First-principles data

A Br atom (bonded to Hf, and to 2 W of the surface; one of 2 alike) of intact adsorbed HfBr4 on bare W(110) (coverage 0.88 per nm²) was studied in r2SCAN+rVV10 (remark: at best metastable, as a reacted form is lower), where its d(Br–Hf) equals 2.70 Å, its shortest Br–W bond length to the surface equals 2.78 Å, its length of the longest bond from bromine to surface tungsten equals 2.86 Å and its height h above the top non-H atom of the adsorbate-free slab equals 2.5 Å. A Br atom (bonded to Hf of the surface; accepting an H bond from O) of reacted HfBr4 (split into Br3Hf (on Hf and O) and Br (on Hf)) on hydroxylated m-HfO2(-111) with terminal and bridging OH coverages of 2.3 and 2.3 nm⁻² (surface concentration Γ = 0.76 nm⁻²) was studied in r2SCAN+rVV10 (remark: other products may be lower), where its Br–Hf bond length to the surface equals 2.68 Å, its acceptor···H separation in the H bond accepted from O–H equals 2.11 Å and its height h above the top non-H atom of the adsorbate-free slab equals 1.1 Å. A Br atom (bonded to Hf, and to 2 Cu of the surface; one of 2 alike) of intact adsorbed HfBr4 on clean Cu(111) (surface concentration Γ = 1.14 nm⁻²) was studied in r2SCAN+rVV10, where its d(Br–Hf) equals 2.62 Å, its shortest Br–Cu bond length to the surface equals 2.79 Å, its length of the longest bond from bromine to surface copper equals 2.87 Å and its height h above the top non-H atom of the adsorbate-free slab equals 2.5 Å. A Br atom (in Br3Hf; bonded to Hf; one of 3 alike) of reacted HfBr4 (split into Br3ClHf (with Cl from the slab, with no bond to the surface) and Br (on Si)) on Si(100)-(2×1), with one Cl on each dimer atom (coverage 0.85 per nm²) was studied in r2SCAN+rVV10 (remark: other products may be lower), where its d(Br–Hf) equals 2.45 Å and its height h above the top non-H atom of the adsorbate-free slab equals 6.1 Å. Within r2SCAN+rVV10, a Br atom (bonded to Hf; accepting an H bond from O; one of 4 alike) of intact adsorbed HfBr4 on 4H-SiC(0001), with one OH on each top Si atom (coverage 1.02 per nm²) (remark: an idealized termination) is found to have a d(Br–Hf) of 2.61 Å, an acceptor···H separation in the H bond accepted from O–H of 2.74 Å and a height h above the top non-H atom of the adsorbate-free slab of 2.7 Å.